When a Sn atom (in H2Sn; bonded to 2 H, and to 3 Cu of the surface) of reacted SnH4 (split into H2Sn (on Cu) and 2 × H (on Cu)) on bare Cu(111) (coverage 1.14 per nm²) is calculated with r2SCAN ΔSCF on r2SCAN+rVV10 geometries (remark: its lab check passed, but had no case like this; its calibration, in a metal, may not carry over; other products may be lower), the Sn 3d5/2 core-level binding energy relative to E$_F$ (calibrated against one experimental peak) is 484.92 eV.